r2SCAN+D4+SOC gives Rb2K2BeAs2(11-20) [R-3m, No. 166] (thickness t = 5.7 Å) (remark: doubtful: it includes the strain energy of another functional's geometry) a surface energy per unit area of 0.27 J/m².
EAM (force field) gives the (110) surface of TaPt [Cmcm] (5.4 Å film) a surface energy per unit area of 2.06 J/m².
PET-OMAD-S (machine-learned potential) predicts that In3Al2As4Sb(010) [Imm2, No. 44] (thickness t = 8.5 Å) has a surface energy per unit area of 0.57 J/m².
PBEsol predicts that the (11-20) surface of C40 TaSi2 [P6422] (10.3 Å film) has a surface energy per unit area of 2.55 J/m².
r²SCAN predicts that the (11-20) facet of Hf2PbC (hafnium lead carbide) [P63/mmc, No. 194] (thickness t = 8.3 Å) has a surface energy per unit area of 1.93 J/m².
Measurements on ZnTe (F-43m) find a surface energy of 0.56 J/m² ((110) face, fracture energy, fracture experiments). LDA predicts that the (100) surface of ZnTe [P42/mnm] (18.5 Å film) (remark: doubtful: it includes the strain energy of another functional's geometry) has a surface energy per unit area of 0.27 J/m².
PET-OMat-S (machine-learned potential) gives WTaAs3(100) [C2/m, No. 12] (thickness t = 11.0 Å) a surface energy per unit area of 0.55 J/m².
r²SCAN gives BaCu2Si(100) [Pmmn, No. 59] (thickness t = 8.3 Å) a surface energy per unit area of 0.87 J/m².
r2SCAN+SOC predicts that VMo4Ir5(101) [P4/mmm, No. 123] (thickness t = 10.8 Å) (remark: doubtful: it includes the strain energy of another functional's geometry) has a surface energy per unit area of 3.16 J/m².
HSE06 gives the (110) surface of Ti4AgZn [P4/mmm] (8.3 Å film) (remark: doubtful: it includes the strain energy of another functional's geometry) a surface energy per unit area of 2.19 J/m².
HISS predicts that TaW3Mo4(100) [Immm, No. 71] (thickness t = 7.9 Å) (remark: doubtful: it includes the strain energy of another functional's geometry) has a surface energy per unit area of 4.26 J/m².
PET-MAD-S 1.6 (machine-learned potential) gives NaMg2InSe4(100) [I-42m, No. 121] (thickness t = 9.4 Å) a surface energy per unit area of 0.66 J/m².
HSE06 predicts that SrZnSb2(100) [I4/mmm, No. 139] (thickness t = 4.4 Å) (remark: doubtful: it includes the strain energy of another functional's geometry) has a surface energy per unit area of 0.42 J/m².
PBEsol gives Sr3Au2Ge2(001) [C2/m, No. 12] (thickness t = 14.5 Å) a surface energy per unit area of 0.83 J/m².
r2SCAN+D3(BJ)+SOC gives Ca2Pd6Sn(0001) [P-3m1, No. 164] (thickness t = 6.0 Å) a surface energy per unit area of 1.27 J/m².
PBEsol predicts that the (10-10) surface of TiIrP [P-62m] (16.1 Å film) has a surface energy per unit area of 2.51 J/m².